{"compound": "gaseous P(NEt2)2(OH)", "system": "name: bis(diethylamino)(hydroxy)phosphine", "method": "binary-encounter-Bethe (BEB) theory on Hartree-Fock orbitals with an ωB97M-V threshold", "remark": "not checked against measurements", "50 eV total electron ionisation (EI) cross-section [Å²]": 28.3, "70 eV total electron ionisation (EI) cross-section [Å²]": 30.3, "100 eV total electron ionisation (EI) cross-section [Å²]": 29.7, "200 eV total electron ionisation (EI) cross-section [Å²]": 23.8, "500 eV total electron ionisation (EI) cross-section [Å²]": 14.0, "1000 eV total electron ionisation (EI) cross-section [Å²]": 8.50}
{"compound": "gaseous Mo(NtBu)H", "system": "name: (tert-butylimido)hydridomolybdenum", "method": "binary-encounter-Bethe (BEB) theory on G0W0 levels//ωB97X-D3(BJ)", "remark": "not checked against measurements", "50 eV total electron ionisation (EI) cross-section [Å²]": 19.8, "70 eV total electron ionisation (EI) cross-section [Å²]": 20.6, "100 eV total electron ionisation (EI) cross-section [Å²]": 19.9, "200 eV total electron ionisation (EI) cross-section [Å²]": 15.6, "500 eV total electron ionisation (EI) cross-section [Å²]": 9.10, "1000 eV total electron ionisation (EI) cross-section [Å²]": 5.50}
{"compound": "gaseous SbS", "system": "name: antimony monosulfide", "method": "binary-encounter-Bethe (BEB) theory on G0W0 levels//ωB97X-D3(BJ)", "remark": "not checked against measurements", "50 eV total electron ionisation (EI) cross-section [Å²]": 9.49, "70 eV total electron ionisation (EI) cross-section [Å²]": 9.17, "100 eV total electron ionisation (EI) cross-section [Å²]": 8.25, "200 eV total electron ionisation (EI) cross-section [Å²]": 5.87, "500 eV total electron ionisation (EI) cross-section [Å²]": 3.17, "1000 eV total electron ionisation (EI) cross-section [Å²]": 1.85}
{"compound": "gaseous ZrMeF2", "system": "name: difluoro(methyl)zirconium", "method": "binary-encounter-Bethe (BEB) theory on G0W0 levels//ωB97X-D3(BJ)", "remark": "not checked against measurements", "50 eV total electron ionisation (EI) cross-section [Å²]": 9.41, "70 eV total electron ionisation (EI) cross-section [Å²]": 10.2, "100 eV total electron ionisation (EI) cross-section [Å²]": 10.2, "200 eV total electron ionisation (EI) cross-section [Å²]": 8.56, "500 eV total electron ionisation (EI) cross-section [Å²]": 5.28, "1000 eV total electron ionisation (EI) cross-section [Å²]": 3.27}
{"compound": "gaseous MoCp2(OMe)2", "system": "name: bis(cyclopentadienyl)dimethoxomolybdenum", "method": "binary-encounter-Bethe (BEB) theory on G0W0 levels//ωB97X-D3(BJ)", "remark": "not checked against measurements", "50 eV total electron ionisation (EI) cross-section [Å²]": 39.9, "70 eV total electron ionisation (EI) cross-section [Å²]": 42.0, "100 eV total electron ionisation (EI) cross-section [Å²]": 40.8, "200 eV total electron ionisation (EI) cross-section [Å²]": 32.3, "500 eV total electron ionisation (EI) cross-section [Å²]": 19.0, "1000 eV total electron ionisation (EI) cross-section [Å²]": 11.5}
{"compound": "gaseous VEt4", "system": "name: tetraethylvanadium", "method": "binary-encounter-Bethe (BEB) theory on Hartree-Fock orbitals with an ωB97M-V threshold", "remark": "not checked against measurements", "50 eV total electron ionisation (EI) cross-section [Å²]": 24.7, "70 eV total electron ionisation (EI) cross-section [Å²]": 26.3, "100 eV total electron ionisation (EI) cross-section [Å²]": 25.6, "200 eV total electron ionisation (EI) cross-section [Å²]": 20.4, "500 eV total electron ionisation (EI) cross-section [Å²]": 12.0, "1000 eV total electron ionisation (EI) cross-section [Å²]": 7.29}